{"formula": "Mn3Hf2Ge", "sg": "R-3m", "xc": "r2SCAN meta-GGA", "average net Bader charge per Hf atom [e]": 1.18, "average net Bader charge per Mn atom [e]": -0.41, "average net Bader charge per Ge atom [e]": -1.13}
{"formula": "PdSe4S2Br2", "sg": "P-1", "xc": "r2SCAN+rVV10", "average net Bader charge per Pd atom [e]": 0.36, "average net Bader charge per Se atom [e]": 0.22, "average net Bader charge per S atom [e]": -0.21, "average net Bader charge per Br atom [e]": -0.41}
{"formula": "Hg2AsP2Cl", "sg": "C2/c", "xc": "r2SCAN meta-GGA", "average net Bader charge per Hg atom [e]": 0.37, "average net Bader charge per As atom [e]": 0.11, "average net Bader charge per P atom [e]": -0.08, "average net Bader charge per Cl atom [e]": -0.68}
{"formula": "CuNi2Sc4", "sg": "R-3m", "xc": "r2SCAN meta-GGA", "average net Bader charge per Sc atom [e]": 1.40, "average net Bader charge per Ni atom [e]": -2.14, "average net Bader charge per Cu atom [e]": -1.31}
{"formula": "Sc6CrTe2", "sg": "P-62m", "xc": "r2SCAN meta-GGA", "average net Bader charge per Sc atom [e]": 1.14, "average net Bader charge per Cr atom [e]": -3.13, "average net Bader charge per Te atom [e]": -1.86}
{"formula": "InPt9Cr2", "sg": "P4/mmm", "xc": "r2SCAN meta-GGA", "average net Bader charge per Cr atom [e]": 1.19, "average net Bader charge per Pt atom [e]": -0.39, "average net Bader charge per In atom [e]": 1.13}
{"formula": "Sc4CuAuC2", "sg": "P-6m2", "xc": "r2SCAN meta-GGA", "average net Bader charge per Sc atom [e]": 1.66, "average net Bader charge per Cu atom [e]": -1.12, "average net Bader charge per Au atom [e]": -1.09, "average net Bader charge per C atom [e]": -2.21}
{"formula": "RhMg11Ca", "sg": "C2/m", "xc": "r2SCAN meta-GGA", "average net Bader charge per Ca atom [e]": 1.34, "average net Bader charge per Mg atom [e]": 0.82, "average net Bader charge per Rh atom [e]": -6.71}
{"formula": "MgY2Se4", "sg": "Fd-3m", "xc": "r2SCAN+rVV10", "average net Bader charge per Y atom [e]": 1.98, "average net Bader charge per Mg atom [e]": 1.66, "average net Bader charge per Se atom [e]": -1.41}
{"formula": "Sr3TeO4I2", "sg": "Amm2", "xc": "r2SCAN meta-GGA", "average net Bader charge per Sr atom [e]": 1.60, "average net Bader charge per Te atom [e]": 2.25, "average net Bader charge per I atom [e]": -0.80, "average net Bader charge per O atom [e]": -1.36}
{"formula": "GaPtNb2", "sg": "Pmmm", "xc": "r2SCAN meta-GGA", "average net Bader charge per Nb atom [e]": 0.87, "average net Bader charge per Pt atom [e]": -1.39, "average net Bader charge per Ga atom [e]": -0.35}
{"formula": "BiCoIrO6", "sg": "P42nm", "xc": "r2SCAN+U", "average net Bader charge per Bi atom [e]": 2.47, "average net Bader charge per Co atom [e]": 1.51, "average net Bader charge per Ir atom [e]": 2.16, "average net Bader charge per O atom [e]": -1.02}
{"formula": "Zr8Te2S", "sg": "C2/m", "xc": "r2SCAN meta-GGA", "average net Bader charge per Zr atom [e]": 0.61, "average net Bader charge per Te atom [e]": -1.58, "average net Bader charge per S atom [e]": -1.71}
{"formula": "CsK2HgCl5", "sg": "Immm", "xc": "r2SCAN+rVV10", "average net Bader charge per Cs atom [e]": 0.89, "average net Bader charge per K atom [e]": 0.86, "average net Bader charge per Hg atom [e]": 0.94, "average net Bader charge per Cl atom [e]": -0.71}
{"formula": "La10Si8O3", "sg": "P6/mmm", "xc": "r2SCAN meta-GGA", "average net Bader charge per La atom [e]": 1.47, "average net Bader charge per Si atom [e]": -1.32, "average net Bader charge per O atom [e]": -1.41}
{"formula": "NpCsBS4", "sg": "P21/m", "xc": "r2SCAN meta-GGA", "average net Bader charge per Cs atom [e]": 0.84, "average net Bader charge per Np atom [e]": 2.07, "average net Bader charge per B atom [e]": 1.60, "average net Bader charge per S atom [e]": -1.13}
{"formula": "Sc4Ge2Sb", "sg": "I-42d", "xc": "r2SCAN meta-GGA", "average net Bader charge per Sc atom [e]": 1.47, "average net Bader charge per Ge atom [e]": -2.05, "average net Bader charge per Sb atom [e]": -1.80}
{"formula": "Ca2As2Te", "sg": "I4/mmm", "xc": "r2SCAN+rVV10", "average net Bader charge per Ca atom [e]": 1.42, "average net Bader charge per As atom [e]": -0.68, "average net Bader charge per Te atom [e]": -1.47}
{"formula": "FeHPO4", "sg": "Pnma", "xc": "r2SCAN+U", "average net Bader charge per Fe atom [e]": 1.54, "average net Bader charge per H atom [e]": 0.66, "average net Bader charge per P atom [e]": 3.88, "average net Bader charge per O atom [e]": -1.52}
{"formula": "Al8Ni4Y", "sg": "I4/mmm", "xc": "r2SCAN meta-GGA", "average net Bader charge per Y atom [e]": 1.54, "average net Bader charge per Ni atom [e]": -2.20, "average net Bader charge per Al atom [e]": 0.91}
{"formula": "Zn2Sr2O2TeSe", "sg": "P3m1", "xc": "r2SCAN meta-GGA", "average net Bader charge per Sr atom [e]": 1.57, "average net Bader charge per Zn atom [e]": 0.85, "average net Bader charge per O atom [e]": -1.42, "average net Bader charge per Te atom [e]": -0.91, "average net Bader charge per Se atom [e]": -1.09}
{"formula": "MgZrRh", "sg": "Pnma", "xc": "r2SCAN meta-GGA", "average net Bader charge per Mg atom [e]": 1.48, "average net Bader charge per Zr atom [e]": 1.34, "average net Bader charge per Rh atom [e]": -2.82}
{"formula": "Zn3CuMg2", "sg": "P63/mmc", "xc": "r2SCAN meta-GGA", "average net Bader charge per Mg atom [e]": 1.56, "average net Bader charge per Cu atom [e]": -1.02, "average net Bader charge per Zn atom [e]": -0.70}
{"formula": "NiK2Sb2", "sg": "Cmcm", "xc": "r2SCAN+rVV10", "average net Bader charge per K atom [e]": 0.76, "average net Bader charge per Ni atom [e]": -0.24, "average net Bader charge per Sb atom [e]": -0.64}
{"formula": "HfMnSb2O8", "sg": "Cmmm", "xc": "r2SCAN+U", "average net Bader charge per Mn atom [e]": 1.60, "average net Bader charge per Hf atom [e]": 2.76, "average net Bader charge per Sb atom [e]": 3.06, "average net Bader charge per O atom [e]": -1.31}
{"formula": "LaCaTe2", "sg": "P4/mmm", "xc": "r2SCAN+rVV10", "average net Bader charge per Ca atom [e]": 1.44, "average net Bader charge per La atom [e]": 1.54, "average net Bader charge per Te atom [e]": -1.49}
{"formula": "Zn2SrBa2P4", "sg": "C2/m", "xc": "r2SCAN+rVV10", "average net Bader charge per Ba atom [e]": 1.31, "average net Bader charge per Sr atom [e]": 1.43, "average net Bader charge per Zn atom [e]": 0.51, "average net Bader charge per P atom [e]": -1.27}
{"formula": "GdCsS4", "sg": "P4/nbm", "xc": "r2SCAN+rVV10", "average net Bader charge per Cs atom [e]": 0.81, "average net Bader charge per Gd atom [e]": 1.90, "average net Bader charge per S atom [e]": -0.68}
{"formula": "Lu2Ba3O6", "sg": "I4/mmm", "xc": "r2SCAN meta-GGA", "average net Bader charge per Ba atom [e]": 1.53, "average net Bader charge per Lu atom [e]": 2.06, "average net Bader charge per O atom [e]": -1.45}
{"formula": "ErNaGeO4", "sg": "Pnma", "xc": "r2SCAN meta-GGA", "average net Bader charge per Na atom [e]": 0.88, "average net Bader charge per Er atom [e]": 2.25, "average net Bader charge per Ge atom [e]": 2.41, "average net Bader charge per O atom [e]": -1.39}
{"formula": "Al3RhHf2", "sg": "R-3m", "xc": "r2SCAN meta-GGA", "average net Bader charge per Hf atom [e]": 1.18, "average net Bader charge per Rh atom [e]": -3.41, "average net Bader charge per Al atom [e]": 0.35}
{"formula": "Al4ZnZr5", "sg": "P4/mmm", "xc": "r2SCAN meta-GGA", "average net Bader charge per Zr atom [e]": 0.81, "average net Bader charge per Zn atom [e]": -0.98, "average net Bader charge per Al atom [e]": -0.77}